compound & space group & case & functional & remark & result \\
\hline
InGaZnO$_4$ quenched into the amorphous state at 3 K ps⁻¹ & - & Ga atom (neighbours O at 1.89, 1.90, 1.96 and 2.30 Å; nearest metal Zn at 2.78 Å; 1.51 Å from the defect) with the most spin in its sphere at an O vacancy (charge +1; the missing O was bonded to 1 Ga and 2 Zn; nearest metals Ga at 1.5 Å, Zn at 2.0 Å, Zn at 2.0 Å, Ga at 2.9 Å and Ga at 3.0 Å) & HSE06 on r2SCAN geometries & a learned potential made the glass; this form is never the stable one in HSE06 & atomic s spin population ρ$_s$ in the PAW sphere 0.106 electrons; α minus β p-electron population in the atom's PAW sphere 0.099 electrons; spin-up minus spin-down d occupation in the atom's PAW sphere 0.009 electrons \\
reaction SiCl2I* → SiClI* + Cl* on Si-terminated ZrSi2(021) (axes c < a < b) & - & - & harmonic transition-state theory on RPBE//rev-vdW-DF2 & the barrier may be too low, as DFT didn't follow the whole path & log₁₀ of the forward rate constant k$_f$ (s⁻¹) at 200 °C 8.2; log₁₀ of the forward rate constant k$_f$ (s⁻¹) at 300 °C 8.9; log₁₀ of the forward rate constant k$_f$ (s⁻¹) at 400 °C 9.4; log10 of the reverse rate constant in s⁻¹ at 300 °C, per site at unit coverages 2.6 \\
Cu & Fm-3m & F$_{\mathrm{i}}$ center, lowest-energy site, F referenced to HF with H$_2$ as by-product & RPBE on rescaled r2SCAN geometries & not checked against measurements & energy of solution ΔE$_{sol}$ (ZPE not included) 3.11 eV; ΔE$_{sol}$ (with r2SCAN ZPE correction) 3.08 eV \\
reaction Si$_2$H$_5$(NiPr$_2$)⁺(g) → SiH$_2$(NiPr$_2$)⁺(g) + SiH$_3$(g) & - & parent molecule: (diisopropylamino)disilane & ωB97M-V//ωB97X-D3(BJ) & not checked against measurements & energy of dissociation at 0 K 1.60 eV \\
electron-induced loss of a singly charged chlorine cation from gas-phase MoSCl$_3$ leaving neutral MoSCl$_2$ and 2 free electrons & - & - & CCSD(T)//ωB97X-D3(BJ) & not checked against measurements; some of this molecule's thresholds have a large triples correction & thermochemical onset at 0 K 16.26 eV \\
YF3(010) & - & ligand transfer F* + Hacac → acac* + HF, which hands acac to a top Y atom (originally bonded to 8 F), 1.66 nm² cell & transition-state theory on rev-vdW-DF2//r2SCAN+rVV10 & r2SCAN+rVV10 missed its lab check on barriers; the products lie above the transition state & log10 r (r in s⁻¹ per free site) from the gas phase at 1 Torr, 250 °C 4.2; log10 r (r in s⁻¹ per free site) from the gas phase at 1 Torr, 350 °C 3.4; lg(k/s⁻¹) at 150 °C, reactant already adsorbed 6.6; lg(k/s⁻¹) at 250 °C, reactant already adsorbed 7.7; lg(k/s⁻¹) at 350 °C, reactant already adsorbed 8.4 \\
initially bare β-Si3N4(10-10), after adsorbing 2.3 HF per nm² & - & 1.32 nm² cell & r2SCAN+rVV10 & a rebuilt layer, which a real surface needn't reach & mean net atomic charge (Bader) of added F with 1 Si neighbours -0.87 e; mean F-Si bond distance for added F coordinated to 1 Si 1.582 angstrom \\
gaseous i-C3F7CN & - & name: heptafluoroisobutyronitrile & ωB97X-D3(BJ) & - & shortest C–F bond length 1.328 angstrom; maximum C–F bond length 1.364 angstrom; shortest C–C bond distance 1.475 angstrom; maximum C-C bond length 1.559 angstrom; bond length r(C-N) 1.146 angstrom \\
beta-Ga$_2$O$_3$ & - & Cl$_{\mathrm{O}}$ center, orientation-averaged, 1×10²⁰ cm⁻³ defects in the +1 charge state, three-coordinate oxygen site bonded to two octahedral gallium atoms, without scattering by free carriers & r2SCAN + T-matrix and Boltzmann transport & this method missed its lab check on dopants that give free carriers; the defect's scattering is probably a little low; probably a little high, from the phonon mesh & lattice thermal conductivity reduction at room temperature 11 %; additional thermal resistivity at room temperature 6.4 m K/kW \\
*CH$_3$N → *CH$_3$ + *N over Ru(10-11) & - & - & RPBE//rev-vdW-DF2 & not checked against measurements & ΔE of reaction with adsorbates at infinite separation 0.04 eV \\
sodium–ruthenium neutral-atom pair in isolation & - & lowest state found, impact parameter b = 0, vs. E$_{cm}$ & scalar-relativistic ωB97M-V & not checked against measurements & minimum internuclear distance at a collision energy of 1 eV 1.931 angstrom; minimum internuclear distance at a collision energy of 3 eV 1.755 angstrom; minimum internuclear distance at a collision energy of 10 eV 1.478 angstrom; minimum internuclear distance at a collision energy of 30 eV 1.231 angstrom; minimum internuclear distance at a collision energy of 100 eV 0.955 angstrom; minimum internuclear distance at a collision energy of 300 eV 0.708 angstrom \\
gas-phase DI channel e⁻ + HfCl(OH) → 2e⁻ + Hf(OH)⁺ + Cl & - & - & r2SCAN-D4//ωB97X-D3(BJ) & not checked against measurements; the spin-orbit correction may lower a closed shell slightly too much & thermochemical onset at 0 K 11.65 eV \\